DFT results

When Mn2Fe4As3 (Amm2) is calculated with DFT-PBE, the density is 8.02 g/cm³, the energy above competing phases is 37 meV/atom, the cohesive energy is 4.17 eV/atom and the states at Fermi level is 0.68 per eV per atom. Measurements on CoCl2 (CdCl2 type, R-3m) find a density of 3.356 g/cm³. Measurements on CoCl2 (R-3m) find a cohesive energy of 3.42 eV per atom (heats of formation). We ran DFT-PBE on cobalt(II) chloride (Pbcn) and found that its density is 3.67 g/cm³, its energy above competing phases is 63 meV/atom and its cohesive energy is 3.18 eV/atom.